First-principles data

Compound & Symmetry & Theory & Remark & γ$_{surf}$ [J m-2] \\
\hline
SnRbIO$_{6}$(0001) slab & P6$_{3}$22 & r2SCAN meta-GGA & may be polar & 0.90 \\
Mg$_{3}$PON$_{3}$(110) slab & Pmn2$_{1}$ & r2SCAN+rVV10 & - & 1.74 \\